Computed values

| Compound | System | Functional | Remark | Result |
|---|---|---|---|---|
| fluorine atom adsorbed on the Al/Ir termination of IrAl(110) | 3 F* per cell, areal density 5.9 nm⁻², weakest-binding F at its minimum-energy site, other F* staying adsorbed | rev-vdW-DF2 | - | Δz of F from the topmost clean-surface atoms (positive outward) 2.31 Å; shortest d(F–Al) 1.69 Å; distance from F to its nearest F neighbor in the adlayer 4.57 Å; q<sub>Bader</sub>(F) -0.84 e |
| F adsorbed on Si-terminated TaSi<sub>2</sub>(10-12) | 10 F* per cell, areal density 9.8 nm⁻², weakest-binding F at its minimum-energy site, other F* staying adsorbed | rev-vdW-DF2 | the layer reconstructs the surface, and other reconstructions may be lower; metastable, as a structure with a displaced host atom lies lower | Δz of F from the topmost clean-surface atoms (positive outward) 0.66 Å; shortest d(F–Si) 1.75 Å; distance from F to its nearest F neighbor in the adlayer 2.48 Å; q<sub>Bader</sub>(F) -0.85 e |